Compound  System  Method  Normal kinetic energy of MoBr at 164.98 fs [eV]  Normal kinetic energy of MoBr at 207.86 fs [eV]  Normal kinetic energy of MoBr at 269.58 fs [eV]  Normal kinetic energy of MoBr at 364.18 fs [eV]
initially adsorbate-free Mo(110) slab with Br added at an areal density of 7.2 nm⁻²  recoil ejection of MoBr from the surface, 11.04 eV outward recoil normal to the surface applied to all of MoBr including shared ligands, one trajectory, 10 Mo-Mo, 1 Mo-Br, 2 Br-Mo bonds to the surface, Mo 2.07 Å below the highest atom, A = 0.84 nm², T = 0 K  r2SCAN molecular dynamics  1.33  0.81  0.49  0.09